Crystal  Symmetry  Case  Functional  Remark  Result
SrSn₄Te₅  #79  temperature: 600, bands: hse06, carriers: holes, doping: 19  strained cells' stresses (r2SCAN+rVV10)  -  P-wave modulus (AMSET input) 68 GPa
GaSbO₄  #65  temperature: 300  Boltzmann equation in r2SCAN  -  directionally averaged lattice thermal conductivity κL at 300 K from the r2SCAN phonon BTE 33.08 W/(m·K); lattice thermal conductivity along the least conductive direction at 300 K (r2SCAN) 19.3 W/(m·K); highest-to-lowest directional ratio of lattice thermal conductivity κl at 300 K obtained by solving the BTE with r2SCAN force constants 2.32; mean relative phonon linewidth at 300 K (BTE, r2SCAN) 0.91 %; fractional contribution of intermode tunnelling to κph at T = 300 K from the phonon Boltzmann equation in r2SCAN 0.79 %
FeAl₂(PO₄)₃  #167  -  r2SCAN+U  the magnetic order is undecided  largest local moment 4.10 μ_B; magnetization 0.29 T; E(lowest non-FM order) − E(FM) 0.0 meV per magnetic atom
TiTaS₄  #10  -  r2SCAN+rVV10  -  V/N 19 A^3/atom